{"formula": "α-cristobalite SiO2(101) with 4.9 single Si-OH groups per nm²", "case": "reaction O-Ru(C5H5)* + O3 → O-Ru(C5H5O3)* (oxidant's insertion; following O-H* + RuCp2 → O-Ru(C5H5)* + CpH; the grafted Ru is bonded to one O and one OH of the surface), 1.63 nm² slab cell", "xc": "r²SCAN+rVV10", "remark": "the surface has already gained unpaired spins", "change in the pre-reaction adsorption energy on including ZPE [eV]": 0.06}